Simulation summary

rVV10 gives Bi2Ga2STe5 in R3m a lowest Γ-point phonon frequency excluding acoustic modes (imaginary reported as negative) of -43.41 cm^-1. PBEsol gives tetragonal HfSbTi in I4/mmm a lowest Γ-point phonon frequency excluding acoustic modes (imaginary reported as negative) of 83.51 cm^-1. PBEsol predicts that tetragonal Mg2P4PbSi in I-4 has a computed E_g^dir of 1.232 eV. DD-RSH-CAM gives SOCl2 in P21/m a computed band gap E_g of 6.6 eV.